Within RPBE, the Rh monomer at an A step (square microfacet) on Ir(111) (remark: the same calculation in r2SCAN+rVV10 missed its lab check on metal adatoms) is found to have an adsorption energy at the step foot, relative to the free atom (negative = bound) of -5.189 eV.
Within PBEsol, a single Rh adatom at an A-type step on Rh(111) with Ti in every other edge site (remark: the same calculation in r2SCAN+rVV10 missed its lab check on metal adatoms; the added element's arrangement is assumed) is found to have an adsorption energy at the step foot, relative to the free atom (negative = bound) of -6.483 eV.